Computed values

| Compound | Space group | Method | Remark | Result |
|---|---|---|---|---|
| hexagonal Ti₂Mo₂ZnC₃(101̄0) surface | P6₃/mmc, No. 194 | DFT-r2SCAN | - | work function Φ 4.2 eV |
| orthorhombic potassium dihydrogen phosphate(100) surface | Fdd2, No. 43 | DFT-r2SCAN | - | γ_surf 0.3 J/m2 |
| monoclinic CuAlGe₂P₄ | Pc, No. 7 | DFT-r2SCAN | - | cell volume per atom 19 Å3/atom |
| monoclinic calcium orthovanadate | C2/m, No. 12 | r²SCAN+U | - | cell volume per atom 13 Å3/atom |
| tetragonal LiCuAl₂S₄ | I4̄, No. 82 | DFT-r2SCAN | - | DOS effective mass of electrons mde 0.44 m_0; density of states effective mass of holes mdh 15.67 m_0; smallest vertical gap to the next band up among states near the conduction band edge 0.34 eV; lightest principal electron mass 0.37 m_0; maximum directional electron effective mass 0.67 m_0; abs(Ec↑ − Ec↓) 0.00 eV |
| orthorhombic HfSnO₄ | P2₁2₁2, No. 18 | DFT-r2SCAN | - | modulus of rigidity 82 GPa; Young's modulus E 214 GPa |
| triclinic Fe₁₂VO₄(PO₄)₇ | P1, No. 1 | r²SCAN+U | - | bulk modulus 93 GPa |
| orthorhombic silicon mononitride | Pbca, No. 61 | DFT-r2SCAN | - | calculated minimum vertical gap between the valence and conduction bands 2.72 eV |
| Cu2MgGeSe4 | I-4 | HSE06 with spin-orbit coupling | - | calculated band gap Eg 1.2 eV |
| rhombohedral NiCoCrNbO₆ | R3, No. 146 | r²SCAN+rVV10 | - | modulus of rigidity 87 GPa; Young's modulus E 232 GPa |
| spinel cadmium indium selenide | - | DD-r²SCANH with spin-orbit coupling | - | DD-r2SCANH minimum direct gap minus fundamental gap 0.08 eV |
| tetragonal NaTa₄Bi | P4/nmm, No. 129 | DFT-r2SCAN | with spin-orbit coupling | E_hull (compound itself excluded from the hull) 118 meV/atom |